DFT results

Task: estimate the RPBE//rev-vdW-DF2 result for the reaction CH2ICHO* + O* → CH2ICO* + OH* on Ru(0001) (remark: only an estimate, as no saddle converged; a reactant or product has no intact minimum).
Answer: transition-state energy relative to the separately adsorbed reactants 0.97 eV

Task: estimate the RPBE//rev-vdW-DF2 result for the reaction MoOF4* + Al* → MoOF3* + AlF* on Mo(110).
Answer: transition-state energy relative to the separately adsorbed reactants 0.25 eV